La3Ir (space group Pnma) | DFT-r2SCAN | E_f: -0.53 eV per atom